Computed values

LiBaInCl6(11-20) slab (space group P312, #149), slab thickness = 9.9 Å by r²SCAN+SOC (remark: doubtful: it includes the strain energy of another functional's geometry) → E_surf 0.28 J/m²
Ag4ZnIn2(100) slab (space group C2/m, #12), slab thickness = 17.4 Å by r²SCAN+D3(BJ)-ATM → E_surf 0.92 J/m²
Ta3Mo(101) slab (space group P4/nmm, #129), slab thickness = 9.4 Å by DFT-LDA (remark: doubtful: it includes the strain energy of another functional's geometry) → E_surf 3.39 J/m²
NiAu2Zn(110) slab (space group P4mm, #99), slab thickness = 4.0 Å by HSE06 hybrid DFT (remark: doubtful: it includes the strain energy of another functional's geometry) → E_surf 1.11 J/m²
Sc2SbSe(100) slab (space group Pnma, #62), slab thickness = 10.2 Å by GGA-PBEsol → E_surf 1.31 J/m²
Co5InAl4 (space group P4/mmm), (110) surface, 4.0 Å film by BEEF-vdW (remark: doubtful: it includes the strain energy of another functional's geometry) → E_surf 1.99 J/m²
Ca2Cu3Zn(10-10) slab (space group P63/mmc, #194), slab thickness = 4.6 Å by r²SCAN+rVV10 → E_surf 0.86 J/m²
Mg5Y(101) slab (space group P4/mmm, #123), slab thickness = 16.7 Å by GGA-PBEsol → E_surf 0.95 J/m²
Al5As3Sb2(11-20) slab (space group R3m, #160), slab thickness = 4.1 Å by r²SCAN+SOC (remark: doubtful: it includes the strain energy of another functional's geometry) → E_surf 0.57 J/m²
Ti2NbB4(100) slab (space group Immm, #71), slab thickness = 7.6 Å by HSE12+SOC (remark: doubtful: it includes the strain energy of another functional's geometry) → E_surf 3.76 J/m²
HfMn2P2 (space group I4/mmm), (100) surface, 5.7 Å film by GGA-PBEsol → E_surf 2.70 J/m²
CaBiO3(010) slab (space group P21/c, #14), slab thickness = 12.0 Å by TM (remark: doubtful: it includes the strain energy of another functional's geometry) → E_surf 0.81 J/m²
Ag3Al(001) slab (space group C2/c, #15), slab thickness = 7.0 Å by HSEsol (remark: doubtful: it includes the strain energy of another functional's geometry) → E_surf 1.01 J/m²
GeO2(010) slab (space group Cc, #9), slab thickness = 13.4 Å by MACE-MPA-0+D3(BJ) (machine-learned potential) (remark: doubtful: the cells may differ in a second way, such as a distortion that only some of them made, so their differences needn't come from the stated change) → E_surf 1.01 J/m²
CdZn2S2Se(11-20) slab (space group R3m, #160), slab thickness = 5.9 Å by HSE06 hybrid DFT → E_surf 0.32 J/m²
Bi(0001) slab (space group P63/mmc, #194), slab thickness = 10.4 Å by PET-OMat-S (machine-learned potential) → E_surf 0.37 J/m² [lab value: Bi (phase not stated): mean surface energy 0.501 J/m² (509 to 518 K)]